Calculated properties

At the optB88-vdW//rev-vdW-DF2 level, the reaction MoF6* → MoF5* + F* on Si-terminated hexagonal MoSi2(10-11) (remark: the same calculation in rev-vdW-DF2 missed its lab check; the surface itself rearranges) shows an activation energy from the adsorbed reactant of 0.62 eV and a transition-state energy relative to the gas-phase reactant of -1.52 eV.

According to optB88-vdW//rev-vdW-DF2, the reaction H2* → 2 H* on Ru(0001) precovered with 1.9 dmbd per nm² (1.59 nm² cell, dmbd: 2,3-dimethylbutadiene) (remark: the same calculation in rev-vdW-DF2 missed its lab check on clean surfaces' barriers; an adsorbed state may be short-lived) has an activation energy from the adsorbed reactant of 0.01 eV.